Computed values

## AgFr2SbBr6 (No. 225)
r2SCAN+rVV10 results
ΔE(VB1–VB2): 1.06 eV

## YCuHfS4 (Imma)
DFT-r2SCAN results
ΔE(VB1–VB2): 0.06 eV

## USm2Ca3P6 (No. 12)
DFT-r2SCAN results
ΔE(VB1–VB2): 0.19 eV

## Be2SrN2 (No. 140)
DFT-r2SCAN results
ΔE(VB1–VB2): 0.10 eV

## C13H9BrN4 (Cc)
r2SCAN+rVV10 results
ΔE(VB1–VB2): 0.13 eV

## C12H26Br2CaN6O8 (No. 2)
r2SCAN+rVV10 results
ΔE(VB1–VB2): 0.07 eV

## C28H28N2O8 (P-1)
r2SCAN+rVV10 results
ΔE(VB1–VB2): 0.33 eV

## C26H14Cl2N2O4 (No. 2)
r2SCAN+rVV10 results
ΔE(VB1–VB2): 0.79 eV

## CsLiMoO4 (F-43m)
DFT-r2SCAN results
ΔE(VB1–VB2): 0.00 eV

## CaSrGeS4 (No. 11)
DFT-r2SCAN results
ΔE(VB1–VB2): 0.32 eV

## BaCdF4 (Cmc21)
DFT-r2SCAN results
ΔE(VB1–VB2): 0.00 eV

## CdK2Cs2Sb2 (No. 166)
r2SCAN+rVV10 results
ΔE(VB1–VB2): 0.18 eV

## C18H18OSi (No. 4)
r2SCAN+rVV10 results
ΔE(VB1–VB2): 0.00 eV

## GaInS3 (No. 169)
DFT-r2SCAN results
ΔE(VB1–VB2): 0.00 eV

## C4H11N9O8 (No. 2)
r2SCAN+rVV10 results
ΔE(VB1–VB2): 0.07 eV

## TlHoF6 (R-3)
DFT-r2SCAN results
ΔE(VB1–VB2): 0.00 eV

## InAuGeSe3 (No. 63)
DFT-r2SCAN results
ΔE(VB1–VB2): 0.35 eV

## ZnRaO2 (No. 152)
DFT-r2SCAN results
ΔE(VB1–VB2): 0.00 eV

## Rb8I3BrCl4 (No. 166)
r2SCAN+rVV10 results
ΔE(VB1–VB2): 0.00 eV

## Li2SrZnF6 (R3)
DFT-r2SCAN results
ΔE(VB1–VB2): 0.00 eV

## Au3RbSe2 (No. 164)
r2SCAN+rVV10 results
ΔE(VB1–VB2): 0.00 eV

## Nb2SmK3O8 (No. 164)
DFT-r2SCAN results
ΔE(VB1–VB2): 0.00 eV

## C19H12ClN3O (No. 2)
r2SCAN+rVV10 results
ΔE(VB1–VB2): 0.02 eV

## KBr2Cl (No. 8)
r2SCAN+rVV10 results
ΔE(VB1–VB2): 0.05 eV

## C2H30MgO18S2 (R-3)
r2SCAN+rVV10 results
ΔE(VB1–VB2): 0.00 eV

## Rb2CsI2Br (No. 139)
r2SCAN+rVV10 results
ΔE(VB1–VB2): 0.00 eV

## ScY2Cs3S6 (No. 12)
r2SCAN+rVV10 results
ΔE(VB1–VB2): 0.00 eV

## Pb3BaTe4 (No. 65)
r2SCAN+rVV10 results
ΔE(VB1–VB2): 0.04 eV

## Cs5LiAs2 (P63/mmc)
r2SCAN+rVV10 results
ΔE(VB1–VB2): 0.00 eV

## Sr2La2O5 (Cmce)
DFT-r2SCAN results
ΔE(VB1–VB2): 0.00 eV

## TmBa2O3F (No. 129)
DFT-r2SCAN results
ΔE(VB1–VB2): 0.00 eV

## C10H5FO3 (No. 2)
r2SCAN+rVV10 results
ΔE(VB1–VB2): 0.08 eV